Simulation summary

According to r2SCAN meta-GGA, BaMg3TiN4 in Cm has a bulk over shear modulus of 1.62, a longitudinal sound speed of 7.05 km/s, a transverse sound speed of 4.10 km/s, a mean sound speed of 4.55 km/s, a Debye temperature of 563 K and a minimum lattice thermal conductivity of 1.5 W/(m K). At the r2SCAN meta-GGA level, ScMgRh2 in Fm-3m (remark: metallic, and in good metals electrons carry most of the heat) shows a bulk over shear modulus of 2.15, a longitudinal sound speed of 5.58 km/s, a transverse sound speed of 2.99 km/s, a mean sound speed of 3.34 km/s, a Debye temperature of 398 K and a minimum lattice thermal conductivity of 1.0 W/(m K). According to r2SCAN+rVV10, (NH4)2SrFe(CN)6·2H2O in C2/c has a bulk over shear modulus of 3.15, a longitudinal sound speed of 5.27 km/s, a transverse sound speed of 2.49 km/s, a mean sound speed of 2.80 km/s, a Debye temperature of 377 K and a minimum lattice thermal conductivity of 1.2 W/(m K). At the r2SCAN meta-GGA level, SrGeF6 in R-3 shows a bulk over shear modulus of 1.05, a longitudinal sound speed of 2.64 km/s, a transverse sound speed of 1.71 km/s, a mean sound speed of 1.87 km/s, a Debye temperature of 226 K and a minimum lattice thermal conductivity of 0.55 W/(m K). According to r2SCAN meta-GGA, InGa in P21/m (remark: metallic, and in good metals electrons carry most of the heat) has a bulk over shear modulus of 4.00, a longitudinal sound speed of 3.09 km/s, a transverse sound speed of 1.34 km/s, a mean sound speed of 1.51 km/s, a Debye temperature of 160 K and a minimum lattice thermal conductivity of 0.40 W/(m K). According to r2SCAN meta-GGA, Sm2Zn(SO4)2(TeO3)2 in P-1 has a bulk over shear modulus of 1.79, a longitudinal sound speed of 4.00 km/s, a transverse sound speed of 2.26 km/s, a mean sound speed of 2.52 km/s, a Debye temperature of 310 K and a minimum lattice thermal conductivity of 0.81 W/(m K). According to r2SCAN+U, Ca2VO3 in P-3m1 has a bulk over shear modulus of 1.47, a longitudinal sound speed of 8.04 km/s, a transverse sound speed of 4.80 km/s, a mean sound speed of 5.31 km/s, a Debye temperature of 685 K and a minimum lattice thermal conductivity of 1.8 W/(m K). At the r2SCAN meta-GGA level, La2CuN2F2 in I4/mmm (remark: metallic, and in good metals electrons carry most of the heat) shows a bulk over shear modulus of 2.09, a longitudinal sound speed of 5.66 km/s, a transverse sound speed of 3.06 km/s, a mean sound speed of 3.41 km/s, a Debye temperature of 413 K and a minimum lattice thermal conductivity of 1.1 W/(m K). According to r2SCAN meta-GGA, Nb15Mo in Cmmm (remark: metallic, and in good metals electrons carry most of the heat) has a bulk over shear modulus of 8.22, a longitudinal sound speed of 4.90 km/s, a transverse sound speed of 1.58 km/s, a mean sound speed of 1.80 km/s, a Debye temperature of 206 K and a minimum lattice thermal conductivity of 0.66 W/(m K). According to r2SCAN meta-GGA, Ni3Rh2 in Immm (remark: metallic, and in good metals electrons carry most of the heat) has a bulk over shear modulus of 2.17, a longitudinal sound speed of 5.93 km/s, a transverse sound speed of 3.17 km/s, a mean sound speed of 3.54 km/s, a Debye temperature of 460 K and a minimum lattice thermal conductivity of 1.3 W/(m K). At the r2SCAN meta-GGA level, Ba2RhIrGa6 in C2/m (remark: metallic, and in good metals electrons carry most of the heat) shows a bulk over shear modulus of 2.12, a longitudinal sound speed of 4.22 km/s, a transverse sound speed of 2.27 km/s, a mean sound speed of 2.54 km/s, a Debye temperature of 269 K and a minimum lattice thermal conductivity of 0.62 W/(m K). According to r2SCAN+rVV10, Sr4InS5 in I4 (remark: metallic, and in good metals electrons carry most of the heat) has a bulk over shear modulus of 1.75, a longitudinal sound speed of 4.90 km/s, a transverse sound speed of 2.79 km/s, a mean sound speed of 3.10 km/s, a Debye temperature of 310 K and a minimum lattice thermal conductivity of 0.66 W/(m K). At the r2SCAN+rVV10 level, Cd2P2Se6 in R-3 shows a bulk over shear modulus of 1.73, a longitudinal sound speed of 3.14 km/s, a transverse sound speed of 1.79 km/s, a mean sound speed of 1.99 km/s, a Debye temperature of 203 K and a minimum lattice thermal conductivity of 0.44 W/(m K). According to r2SCAN meta-GGA, HoCo3Ga2 in P6/mmm (remark: metallic, and in good metals electrons carry most of the heat) has a bulk over shear modulus of 2.21, a longitudinal sound speed of 4.88 km/s, a transverse sound speed of 2.59 km/s, a mean sound speed of 2.90 km/s, a Debye temperature of 353 K and a minimum lattice thermal conductivity of 0.94 W/(m K). According to r2SCAN meta-GGA, Rh4Pt in Immm (remark: metallic, and in good metals electrons carry most of the heat) has a bulk over shear modulus of 1.91, a longitudinal sound speed of 5.77 km/s, a transverse sound speed of 3.20 km/s, a mean sound speed of 3.57 km/s, a Debye temperature of 440 K and a minimum lattice thermal conductivity of 1.2 W/(m K). At the r2SCAN+rVV10 level, La8P3Te3S in R-3m (remark: metallic, and in good metals electrons carry most of the heat) shows a bulk over shear modulus of 1.83, a longitudinal sound speed of 4.38 km/s, a transverse sound speed of 2.46 km/s, a mean sound speed of 2.74 km/s, a Debye temperature of 258 K and a minimum lattice thermal conductivity of 0.52 W/(m K).